Computed values

Calculations on the reaction Al-O + HBr → Al-Br + H-O of one molecule with one Al-O bond in Al2O3 in non-crystalline form (at one 1.77 Å bond picked for a low transition state, with the attacked Al bonded to 4 O, and the leaving O to 3 Al at angles of 91° and 138° to the bond, before the molecule comes) with r2SCAN+rVV10 (remark: a learned potential made the glass) yield a partial charge of the attacked aluminum from Bader analysis of 2.49 e and a q_Bader(leaving O) of -1.66 e.

Calculations on the reaction Al-O + NH3 → Al-NH2 + H-O of one molecule with one Al-O bond in amorphous Zr2Al2O7 (at one 1.85 Å bond picked as typical, with the attacked Al bonded to 6 O, and the leaving O to 2 Al and 1 Zr at angles of 111° and 114° to the bond, before the molecule comes) with r2SCAN+rVV10 (remark: a learned potential made the glass) yield a partial charge of the attacked aluminum from Bader analysis of 2.52 e and a q_Bader(leaving O) of -1.57 e.

With r2SCAN+rVV10, we obtain for the reaction Al-O + H2O → Al-OH + H-O of one molecule with one Al-O bond in Al3O3N in non-crystalline form (at one 1.79 Å bond picked as typical, with the attacked Al bonded to 2 O and 2 N, and the leaving O to 3 Al at angles of 89° and 131° to the bond, in the product) (remark: a learned potential made the glass; other bonds change too; the attacked bond doesn't fully break) a partial charge of the attacked aluminum from Bader analysis of 2.49 e, a q_Bader(leaving O) of -1.51 e, an AIM charge on the oxygen atom from the reactant molecule of -1.51 e and an AIM charge on the hydrogen atom being transferred of 0.63 e.

Calculations on the reaction Al-N + NH3 → Al-NH2 + H-N of one molecule with one Al-N bond in AlN in non-crystalline form (at one 2.06 Å bond picked for a low transition state, with the attacked Al bonded to 5 N, and the leaving N to 4 Al at angles of 99°, 116° and 137° to the bond, at the transition state) with r2SCAN+rVV10 (remark: a learned potential made the glass; other bonds change too) yield a partial charge of the attacked aluminum from Bader analysis of 2.44 e, a q_Bader(leaving N) of -2.25 e, an AIM charge on the nitrogen atom from the reactant molecule of -1.55 e and an AIM charge on the hydrogen atom being transferred of 0.46 e.

Calculations on the reaction Al-O + NH3 → Al-NH2 + H-O of one molecule with one Al-O bond in amorphous HfAl2O5 (at one 1.85 Å bond picked as typical, with the attacked Al bonded to 5 O, and the leaving O to 3 Al at angles of 100° and 131° to the bond, at the transition state) with r2SCAN+rVV10 (remark: a learned potential made the glass; other bonds change too) yield a partial charge of the attacked aluminum from Bader analysis of 2.50 e, a q_Bader(leaving O) of -1.53 e, an AIM charge on the nitrogen atom from the reactant molecule of -1.54 e and an AIM charge on the hydrogen atom being transferred of 0.65 e.

With r2SCAN+rVV10, we obtain for the reaction Al-O + HF → Al-F + H-O of one molecule with one Al-O bond in Al2SiO5 in non-crystalline form (one typical site with d(Al–O) = 1.75 Å, CN(attacked Al) = 4 O, CN(leaving O) = 3 Al, ∠Al–O–Al = 93° and 146° to this bond, no molecule present yet) (remark: a learned potential made the glass) a partial charge of the attacked aluminum from Bader analysis of 2.49 e and a q_Bader(leaving O) of -1.66 e.